Task: estimate the r2SCAN result for a tellurium atom occupying a niobium lattice site in 2H-niobium(IV) selenide (P63/mmc) (sublattice concentration 1/8).
Answer: near-Fermi-level density of states (DOS, window half-width ≈ 0.4 eV) 0.561 states/eV per atom

Q: What does r2SCAN give for neutral lanthanum on the yttrium site in La1 O2 Sb1 Y1 (I4mm) (periodic cell with 25 atoms)?
A: The near-Fermi-level density of states (DOS, window half-width ≈ 0.4 eV) is 0.159 states/eV per atom.